First-principles data

- IrNiC [Fdd2]: DFT-PBE unit cell dimension a 8.836 Å, lattice constant b 9.942 Å, c lattice constant 6.181 Å
- BiGaO3 [C2/m]: DFT-PBE unit cell dimension a 12.39 Å, lattice constant b 3.238 Å, c lattice constant 7.172 Å, D_calc 7.839 g/cm^3, average nearest-neighbour interatomic distance 2.052 Å, β angle of the conventional unit cell 105.9 deg